Computed values

compound, system, method, remark, ¹⁷O quadrupole coupling C_Q (eQV_zz/h) [MHz]
InGaZnO₄ in the amorphous state, "O atom (bonded to 2 Ga and 2 Zn; to 1 Ga and 2 Zn without the defect; 2.61 Å from the defect) at an O vacancy holding one H (charge +1; as H on metal; the missing O was bonded to 2 Ga and 2 Zn; nearest metals Zn at 1.7 Å, Ga at 1.7 Å, Ga at 2.3 Å, Zn at 2.6 Å and Zn at 3.6 Å)", HSE06 on r²SCAN geometries, such values missed their lab check; a learned potential made the glass, 3.72